{"formula": "ordered Sc0.5In0.5N", "sg": "P4/mmm", "xc": "PBEsol", "single-crystal elastic constant C33 [GPa]": 315.4, "single-crystal elastic constant C44 [GPa]": 130.1}
{"formula": "ordered Ge0.25Si0.75", "sg": "Cm", "case": "-1% biaxial strain in the (001) plane", "xc": "PBEsol", "average volume per atom [Å³ per atom]": 20.4}
{"formula": "Zn7Cu3", "sg": "C2", "case": "on the lattice of Au7Cu3", "xc": "PBE", "average DOS within approximately ±0.2 eV of the Fermi level [states/eV per atom]": 0.318}
{"formula": "W3GeSi5", "sg": "Imm2", "case": "+0.8% biaxial strain in the (001) plane", "xc": "PBE", "remark": "doubtful", "average DOS within approximately ±0.2 eV of the Fermi level [states/eV per atom]": 0.106}
{"formula": "PdIrGe", "sg": "P63/mmc", "case": "at 8 GPa", "xc": "SCAN", "average DOS within approximately ±0.2 eV of the Fermi level [states/eV per atom]": 0.494}
{"formula": "ordered Mg0.625Hg0.375S0.5Se0.5", "sg": "R3m", "case": "-1.5% biaxial strain in the (0001) plane", "xc": "PET-OMAD-S (machine-learned potential)", "ΔE vs. the undeformed cell [meV atom⁻¹]": 2.938, "mean biaxial stress (tension positive) [GPa]": -1.262}
{"formula": "ordered W0.125Mo0.875N", "sg": "P2/m", "case": "+3% uniaxial strain along [100]", "xc": "PBE", "a-axis lattice constant [Å]": 5.106, "b lattice parameter [Å]": 2.835, "c [Å]": 11.37, "density [g/cm³]": 9.761, "mean distance to the closest neighbouring atom [Å]": 2.170, "minimum first-shell coordination distance d_min of N [Å]": 2.151}
{"formula": "AlB3N4", "sg": "Imm2", "case": "at 3 GPa", "xc": "PET-OMat-S+D3(BJ) (machine-learned potential)", "average volume per atom [Å³ per atom]": 9.6}
{"formula": "ordered InP0.5As0.5", "sg": "Pmm2", "xc": "PBE", "a-axis lattice constant [Å]": 4.296, "b lattice parameter [Å]": 4.296, "c [Å]": 18.21, "density [g/cm³]": 4.974, "mean distance to the closest neighbouring atom [Å]": 2.620}
{"formula": "BaSrTi2O6", "sg": "Pm", "case": "+2.4% biaxial strain in the (100) plane, other dimensions held", "xc": "PBEsol", "mean distance to the closest neighbouring atom [Å]": 2.069, "minimum first-shell coordination distance d_min of Sr [Å]": 2.659, "longest Sr–neighbour distance in the first coordination sphere [Å]": 2.909}
{"formula": "GeS", "case": "free-standing 2D crystal", "xc": "HSE06@PBE", "calculated E_gap [eV]": 1.90}
{"formula": "ordered Cd0.5Zn0.5Se0.5Te0.5", "sg": "R3m", "xc": "PBEsol", "average volume per atom [Å³ per atom]": 28.1}